DFT results

β-Ga2O3/β-AlGaO3 on β-AlGaO3(−201) | a dielectric-dependent hybrid + spin-orbit coupling (remark: this method failed a lab check: barrier for holes) | VBO (first layer relative to the second layer) 0.221 eV
tetragonal TaTe4(100) on a 1T-PtTe2(0001) substrate | r²SCAN+rVV10 | work of separation W_sep 0.372 J/m^2 | shortest distance across the interface 3.38 Å | contact potential difference 0.106 eV
Ca3AsBr3 [Pm-3m] | r2SCAN meta-GGA | bulk modulus K 38 GPa
cubic NaBr(100) on a rhombohedral RbDyO2(0001) substrate | r²SCAN+rVV10 | work of separation W_sep 0.119 J/m^2 | shortest distance across the interface 3.86 Å | interfacial dipole 0.254 eV
AuCu–amorphous ZrO2 interface | r2SCAN meta-GGA (remark: a learned potential made the glass) | work function of the metal surface exposed by separating the interface 4.57 eV | ideal work of separation with unrelaxed surfaces 0.920 J/m^2
tetragonal Ba2ZnN2(001) on an orthorhombic PtGeSe(010) substrate | r²SCAN+rVV10 | work of separation W_sep 0.882 J/m^2 | shortest distance across the interface 3.31 Å | interfacial dipole -3.64 eV
bilayer with MoS2 on top of InSe | r²SCAN+rVV10 | Eb 14.3 meV Å⁻² | vertical distance between the layers 3.43 Å | interfacial dipole 0.00611 eV
ε-GaSe(0001)/rhombohedral NaScO2(0001) junction | r²SCAN+rVV10 with HSE06 band edges | VBO (film relative to the substrate) -0.826 eV | CBO (film relative to the substrate) -4.83 eV
SrZnO2 [Pnma], (011) surface | r2SCAN meta-GGA | γ_surf 1.21 J/m^2
cubic KMgF3(110)/tetragonal CuGaSe2(110) junction | r²SCAN+rVV10 with HSE06 band edges | VBO (film relative to the substrate) -6.12 eV | CBO (film relative to the substrate) 2.31 eV
Fm-3m LiI(100) on P63/mmc MoSe2(0001) | r²SCAN+rVV10 | work of separation W_sep 0.245 J/m^2 | shortest distance across the interface 3.84 Å | interfacial dipole -0.121 eV
MoPt on amorphous HfO2 | r2SCAN meta-GGA (remark: a learned potential made the glass) | work function of the metal surface exposed by separating the interface 4.32 eV | ideal work of separation with unrelaxed surfaces 2.44 J/m^2
cubic Mg3NF3(100) contacted by cubic FeRh(100) | r²SCAN+rVV10 with HSE06 band edges (remark: this method failed a lab check: a barrier's change between two metals on one substrate) | electron Schottky barrier 2.63 eV | hole Schottky barrier 2.85 eV
I41/amd YSi2(001) on P4/nmm LaCuOSe(101), fit 3 | r²SCAN+rVV10 | shortest distance across the interface 2.14 Å | interfacial dipole 0.434 eV
SrPd2Si2 [I4/mmm], (001) surface | r2SCAN meta-GGA | work function Φ 1.62 eV
fcc Au(111) on a hexagonal Sr3GaN3(0001) substrate | r²SCAN+rVV10 | shortest distance across the interface 2.39 Å | interfacial dipole 2.63 eV
cubic Ca(111) on a trigonal La2O2S(0001) substrate, coincidence cell 2 | r²SCAN+rVV10 | shortest distance across the interface 2.28 Å | interfacial dipole 1.14 eV
interface between Rh(001) and La2SiO5(−101) | r²SCAN+rVV10 with HSE06 band edges | electron Schottky barrier 3.07 eV
marcasite-type NiSb2(110) on an orthorhombic CaZrO3(010) substrate, coincidence cell 2 | r²SCAN+rVV10 | shortest distance across the interface 1.98 Å | interfacial dipole 1.26 eV
Fm-3m Ni(100) on R-3m NiCl2(0001) | r²SCAN+rVV10 (remark: this method failed a lab check: work of separation) | work of separation W_sep 0.738 J/m^2
rhombohedral Bi2Te2Se(0001)/tetragonal BaMoO4(101) junction | r²SCAN+rVV10 with HSE06 band edges | VBO (film relative to the substrate) 1.80 eV | CBO (film relative to the substrate) -3.43 eV
rhombohedral RbErO2(10-14) on a rhombohedral NaTmS2(0001) substrate | r²SCAN+rVV10 | work of separation W_sep 0.694 J/m^2 | shortest distance across the interface 2.18 Å | interfacial dipole 0.655 eV
cubic Cu3VS4(110) on a wolframite InNbO4(010) substrate, coincidence cell 2 | r²SCAN+rVV10 | work of separation W_sep 0.771 J/m^2 | shortest distance across the interface 1.92 Å | interfacial dipole 1.04 eV
tetragonal ZrO2(101) contacted by cubic MgAg(110), coincidence cell 3 | r²SCAN+rVV10 with HSE06 band edges (remark: this method failed a lab check: a barrier's change between two metals on one substrate) | electron Schottky barrier 1.12 eV | hole Schottky barrier 4.58 eV
hexagonal C(0001) on an orthorhombic ZnSiN2(100) substrate | r²SCAN+rVV10 (remark: this method failed a lab check: work of separation) | work of separation W_sep 0.414 J/m^2
SnSe(100) (Pnma) contacted by fcc Ag(110) | r²SCAN+rVV10 with HSE06 band edges (remark: this method failed a lab check: a barrier's change between two metals on one substrate) | electron Schottky barrier 0.220 eV | hole Schottky barrier 0.762 eV
GaTi–amorphous ZrO2 interface | r2SCAN meta-GGA (remark: a learned potential made the glass) | work function of the metal surface exposed by separating the interface 3.57 eV | ideal work of separation with unrelaxed surfaces 2.69 J/m^2
interface between Pb(111) and YVO4(110) | r²SCAN+rVV10 | interface distance d_int 2.68 Å
Hf/GaAs(100) interface | r2SCAN meta-GGA | interfacial energy per unit area (γ_int) -0.646 J/m^2
interface between Bi(0001) and MoN(10−10) | r²SCAN+rVV10 | work of separation W_sep 0.700 J/m^2 | Wad (capped at 2γ_metal) 0.622 J/m^2 | θc 0 ° | interface distance d_int 2.22 Å
cubic C(111) on a hexagonal Na3P(0001) substrate | r²SCAN+rVV10 | shortest distance across the interface 1.90 Å
rhombohedral BaTiO3(11-20) on a tetragonal InGaAs2(100) [zincblende (110)] substrate | r²SCAN+rVV10 | work of separation W_sep 1.08 J/m^2 | shortest distance across the interface 1.97 Å | interfacial dipole -2.18 eV